First-principles data

We ran r2SCAN+D3(BJ) on CSe2 (space group Pnma, orthorhombic) and found that its computed band gap is 2.24 eV.
We ran r2SCAN+rVV10 on C10H14O4Pd (space group P-1) and found that its density is 1.978 g/cm³, its mean distance to the nearest neighbour is 1.172 Å, its lattice constant a is 5.203 Å, its lattice constant b is 6.977 Å, its lattice constant c is 7.875 Å and its mean distance from the Pd site to its 4 nearest neighbours is 1.992 Å.
We ran rVV10 on Hf3AuN (space group Pm-3m, cubic) (-1% biaxial strain in the (110) plane) and found that its density of states within about 0.2 eV of the Fermi level is 0.570 states/eV per atom, its energy relative to the unstrained cell is 3.134 meV/atom and its mean in-plane stress, positive in tension is -2.940 GPa.
We ran vdW-DF on Ti4IrCo (space group P4/mmm, tetragonal) (+1.2% shear strain between [100] and [001]) (remark: doubtful) and found that its net moment is 0.03 μB per atom.
We ran DFT (r2SCAN) on Pd6AuCu2Sn3 (space group Pmmm, orthorhombic) (-0.75% biaxial strain in the (010) plane) and found that its lowest optical phonon at the zone centre (negative if imaginary) is 55.60 cm⁻¹.
We ran DFT-PBEsol on Tl2PbZn2S4 (space group C2/m, monoclinic) and found that its mean electron mass is 0.29 electron masses.
We ran DFT (LDA) on Ge2H2Cl4 (space group P21/c, monoclinic) and found that its volume is 20.5 Å³ per atom.
When Ti3Mo5 (space group P4/mmm) (+2.4% biaxial strain in the (110) plane) is calculated with DFT (r2SCAN), the volume is 16.0 Å³ per atom.
When NiAgPt5 (space group R3m, rhombohedral) is calculated with DFT (r2SCAN), the energy of formation is 0.01 eV per atom.
We ran DFT (r2SCAN) on MgCd3TeSe3 (space group R3m) and found that its energy of formation is -0.86 eV per atom.
We ran PET-OMat-S (machine-learned potential) on Rh2CoNiAl4 (space group R-3m, rhombohedral) (remark: doubtful: the cell is unstable against strain in DFT) and found that its elastic constant C44 is 38.60 GPa, its Poisson's ratio (Hill average) is 0.397, its longitudinal speed of sound in a polycrystal is 5.682 km/s, its transverse speed of sound in a polycrystal is 2.344 km/s and its elastic Debye temperature is 337.8 K.
We ran DFT (r2SCAN) on Sr2MgCd3 (space group Cm) (on the lattice of Sr2MgAl3) and found that its elastic Debye temperature is 182.5 K.